the study of a defect in HSE06 (on r2SCAN's structures) gives a F-for-O substitution in monoclinic Ba2Y3Si2O12B in P2_1/m a dopant donor level below the conduction-band bottom, by HSE06 of 0.87 eV, a defect's acceptor level by HSE06, above the valence-band top of 4.98 eV and a defect's deepest level by HSE06, from the nearer band edge of 0.87 eV.

r²SCAN gives hexagonal W2NbBaN6(11-24) surface in P6_3/mcm (remark: perhaps lowered by a distortion) a surface energy of 0.1 J/m².